Ge4SSnTe4 (11-20) surface (R3m), 4.2 Å thick film; PBE; CBM depth below vacuum: 3.92 eV